{"formula": "Ge(111), with one H on each top Ge atom, after adsorbing 3.2 HCl per nm²", "case": "1.25 nm² cell", "xc": "r2SCAN+rVV10", "remark": "a rebuilt layer, which a real surface needn't reach; from a provisional projection", "initial-state average ICOHP of the back bonds to Ge left unbroken, for surface Ge that gains 1 added Cl neighbors [eV]": -5.29, "post-modification mean ICOHP of surviving Ge-Ge back bonds at surface Ge bonded to 1 added Cl [eV]": -5.34}